Simulation summary

r2SCAN run on VRu (space group Pmma, no. 51) finished: highest magnetic moment on any atom = 0.63 μ_B, magnetic polarization J = 0.00 T, absolute spin polarisation at the Fermi level = 0.0 %, energy of the lowest non-ferromagnetic order relative to the ferromagnetic state = -13 meV per magnetic atom
r2SCAN run on Ti3FeIr4B2 (space group P4/mbm, no. 127) finished: highest magnetic moment on any atom = 1.44 μ_B, magnetic polarization J = 0.00 T, absolute spin polarisation at the Fermi level = 0.0 %, energy of the lowest non-ferromagnetic order relative to the ferromagnetic state = -9 meV per magnetic atom